First-principles data

- ZnMoO4 [C2/m], Cl substituting for O (site 3 of 5), 1 in 16: GGA-PBEsol substitutional energy 2.92 eV
- K2SiAs2 [Ibam, orthorhombic], Sn_Si, substituted fraction x = 1/10: r²SCAN substitutional energy 0.39 eV
- MoWS2Te2 [R3m, rhombohedral], Cr_Mo, substituted fraction x = 1/4: r²SCAN (remark: doubtful: it includes the strain energy of another functional's geometry) substitutional energy 0.87 eV
- A15 IrMo3, Ti_Mo, substituted fraction x = 1/24: HSE substitutional energy -1.53 eV
- ZnCd3Se2Te2 [Pm, monoclinic], In_Cd (site 2 of 3), substituted fraction x = 1/12: r²SCAN substitutional energy 1.02 eV
- Cu5Se2O [P21/m], I substituting for Se, 1 in 8: PET-OMat-S (machine-learned potential) substitutional energy 0.51 eV
- LuVO4 (lutetium vanadium oxide) [C2/c, monoclinic], Ir_V, substituted fraction x = 1/4: OFR2 (remark: doubtful: it includes the strain energy of another functional's geometry) substitutional energy 7.97 eV
- Fr2PtCl6 (francium platinum chloride) [Fm-3m, cubic], Br_Cl, substituted fraction x = 1/24: r²SCAN substitutional energy 0.24 eV
- NiBi2 intermetallic [Pa-3, cubic], Sb_Bi, substituted fraction x = 1/16: HSE (remark: doubtful: it includes the strain energy of another functional's geometry) substitutional energy -0.27 eV
- MgB7 (magnesium boride) [C2/m, monoclinic], Sn_Mg (12-fold site), substituted fraction x = 1/8: GGA-PBEsol substitutional energy 5.24 eV
- TiPdTe4 [P-3m1], Co substituting for Pd, 1 in 4: r²SCAN+rVV10 substitutional energy 0.18 eV
- A15 AlNb3, Ir_Nb, substituted fraction x = 1/24: GGA-PBEsol substitutional energy -1.48 eV